Q: What does r²SCAN give for ordered PbSnSeTe$_{0.5}$S$_{0.5}$ (No. 8) (uniaxial strain ∥ [010]: -1.6%) (remark: doubtful: the cells may differ in a second way, such as a distortion that only some of them made, so their differences needn't come from the stated change)?
A: The atomic volume is 29 Å3/atom.

Task: estimate the LDA result for Ga$_3$AlNAs$_3$ (No. 156).
Answer: DOS within ~0.2 eV of E$_F$ 0.076 states/eV per atom

Q: What does GGA-PBEsol give for SrBe$_2$P$_2$ (No. 139)?
A: The G$_{VRH}$ is 42.19 GPa, the VRH Young's modulus is 106.6 GPa, the elastic stiffness constant C$_{11}$ is 183.6 GPa, the elastic stiffness constant C$_{12}$ is 13.08 GPa and the elastic stiffness constant C$_{13}$ is 38.95 GPa.

Task: estimate the GGA-PBEsol result for RbSc$_2$Cl$_7$ (No. 65).
Answer: frequency of the lowest Γ-point optical mode (negative values denote imaginary frequencies) 42.61 cm^-1, ε$_∞$ (isotropic average) 3.792 and directionally averaged long-wavelength refractive index 1.947

Q: What does r²SCAN give for Sr2CuZn (R3m) (+3.6% uniaxial strain along [11-20]) (remark: without LO-TO splitting)?
A: The highest-frequency Γ mode without LO–TO splitting is 168 cm^-1.

Task: estimate the r²SCAN result for HfSnSe$_2$Te$_2$ (No. 6) (remark: doubtful: it includes the strain energy of another functional's geometry).
Answer: enthalpy of formation -0.7 eV per atom

Q: What does HSE give for Ag$_2$CdSe$_4$ (No. 88) (remark: doubtful: the cell's symmetry or starting geometry may have kept it from a lower structure)?
A: The DOS within ~0.4 eV of E$_F$ is 0.219 states/eV per atom.

Task: estimate the OFR2 result for V$_4$GaSnC$_2$ (No. 187).
Answer: atomic volume 12 Å3/atom

Q: What does GGA-PBEsol give for CsMgBeI$_5$ (No. 1)?
A: The atomic volume is 40 Å3/atom.

Q: What does PET-OMat-S (machine-learned potential) give for TiNbGeC (No. 164)?
A: The atomic volume is 14 Å3/atom.

Q: What does HSEsol give for Hf$_3$NbN$_3$ (No. 160)?
A: The atomic volume is 13 Å3/atom.

Task: estimate the HSE result for CdSnSe (No. 156).
Answer: elastic stiffness constant C$_{13}$ 34.92 GPa, elastic stiffness constant C$_{33}$ 68.22 GPa, elastic stiffness constant C$_{44}$ 24.99 GPa, ν$_{VRH}$ 0.310, aggregate compressional wave velocity V$_P$ 3.128 km s⁻¹ and transverse sound velocity v$_t$ of the polycrystalline aggregate 1.642 km s⁻¹

Task: estimate the GGA-PBEsol result for Ag2Ni3In (R-3m) (on the lattice of Mg2Ni3In).
Answer: phonon contribution to the basal-plane electrical resistivity at 300 K 25.63 μΩ cm, c-axis electron-phonon resistivity at 300 K 21.04 μΩ cm, electron-phonon mass enhancement parameter λ 0.300 and electron mean free path at 300 K 5.307 nm

Q: What does HSE give for CSi$_9$ (No. 44) (remark: doubtful)?
A: The theoretical band gap E$_g$ is 0.4 eV.

Q: What does GGA-PBEsol give for NaLiMgS2 (P3m1)?
A: The atomic volume is 19 Å3/atom.

Q: What does r²SCAN give for ZrNb2Mn (Immm)?
A: The atomic volume is 17 Å3/atom.

Task: estimate the HSE result for Nb$_6$CN$_5$ (No. 164).
Answer: enthalpy of formation -1.0 eV per atom

Task: estimate the vdW-DF3-opt2 result for stannite-type Cu$_2$MgSnS$_4$.
Answer: atomic volume 21 Å3/atom

Task: estimate the HSE result for TaIr2Cu (I4/mmm) (+1.6% biaxial strain in the (001) plane, other dimensions held) (remark: without LO-TO splitting).
Answer: highest-frequency Γ mode without LO–TO splitting 198 cm^-1

Task: estimate the rVV10 result for ordered Cd$_{0.5}$Zn$_{0.5}$Te (No. 156).
Answer: DOS within ~0.2 eV of E$_F$ 0.291 states/eV per atom

Task: estimate the GGA-PBEsol result for ZrVNbN$_3$ (No. 156) (remark: without LO-TO splitting).
Answer: highest-frequency Γ mode without LO–TO splitting 572 cm^-1

Task: estimate the PET-OMAD-S (machine-learned potential) result for Zn$_6$SSe$_2$Te$_3$ (No. 156).
Answer: G$_{VRH}$ 25.30 GPa, VRH Young's modulus 65.94 GPa, elastic stiffness constant C$_{11}$ 91.18 GPa, elastic stiffness constant C$_{12}$ 41.45 GPa, elastic stiffness constant C$_{13}$ 32.06 GPa and elastic stiffness constant C$_{33}$ 109.5 GPa

Task: estimate the OFR2 result for hexagonal Sb$_2$Te ((10-10)-plane biaxial strain: +0.75%).
Answer: DOS within ~0.2 eV of E$_F$ 0.067 states/eV per atom

Q: What does MS-PBEl give for Cr$_2$Ta$_2$C$_3$ (No. 12) ((010)-plane biaxial strain: +3%)?
A: The DOS within ~0.2 eV of E$_F$ is 0.470 states/eV per atom.